## TaHf<sub>2</sub>S<sub>4</sub>Se<sub>2</sub> (No. 8)
rVV10 results
average DOS within approximately ±0.4 eV of the Fermi level: 0.489 states/eV per atom

## Ti<sub>2</sub>ZrMoSe<sub>8</sub>, substitutional Sb on the Se site (Sb<sub>Se</sub>) (next to 1 Mo and 2 Ti) in a sheet, 1 in 16
HSE06 results
average DOS within approximately ±0.4 eV of the Fermi level: 0.099 states/eV per atom
spin polarization around the Fermi energy: 26.36 %
net spin magnetization integrated over the cell: 3 μB
largest local spin magnetic moment μ<sub>spin</sub>: 2.014 μB

## MgAu<sub>5</sub>Ag<sub>2</sub> (No. 12), substitutional Zn on the Mg site (Zn<sub>Mg</sub>), 1 in 4
PBEsol results
average DOS within approximately ±0.4 eV of the Fermi level: 0.279 states/eV per atom

## ordered In<sub>0.6</sub>Al<sub>0.4</sub>As (No. 12), neutral As-site vacancy (V<sub>As</sub>) (site 2 of 3), 30-atom cell
GAM results
average DOS within approximately ±0.4 eV of the Fermi level: 0.361 states/eV per atom

## MgSn<sub>3</sub> (No. 139), substitutional Ga on the Sn site (Ga<sub>Sn</sub>) (site 2 of 2), 1 in 24
LDA results
average DOS within approximately ±0.4 eV of the Fermi level: 0.468 states/eV per atom

## Cu<sub>5</sub>NiSe<sub>8</sub> (No. 216)
TM results
average DOS within approximately ±0.4 eV of the Fermi level: 0.793 states/eV per atom

## Ba5Zn3Cd3 (P-6m2)
PBEsol results
average DOS within approximately ±0.4 eV of the Fermi level: 0.884 states/eV per atom
mixing energy relative to Ba<sub>5</sub>Zn<sub>6</sub> and Ba<sub>5</sub>Cd<sub>6</sub> in the P-6m2 structure: -4.376 meV atom⁻¹

## full-Heusler TiNi<sub>2</sub>Sn
r2SCAN+SOC results
average DOS within approximately ±0.4 eV of the Fermi level: 0.615 states/eV per atom

## RuIr<sub>2</sub>Co (No. 119), substitutional Pt on the Ru site (Pt<sub>Ru</sub>), 20% Pt
HISS results
remark: doubtful: the cell isn't fully relaxed
average DOS within approximately ±0.4 eV of the Fermi level: 0.667 states/eV per atom

## Mg4As2N (Fmmm)
vdW-DF3-opt2 results
average DOS within approximately ±0.4 eV of the Fermi level: 0.481 states/eV per atom

## Ca2Ir4ZnSi3 (P-4m2), As substituting for Si (4-fold site), 1 in 9
LDA results
average DOS within approximately ±0.4 eV of the Fermi level: 0.367 states/eV per atom

## Mg<sub>14</sub>ZnGa (No. 187), neutral Mg-site vacancy (V<sub>Mg</sub>) (next to 1 Ga, 10 Mg and 1 Zn), 48-atom cell
PBEsol results
remark: doubtful
average DOS within approximately ±0.4 eV of the Fermi level: 0.364 states/eV per atom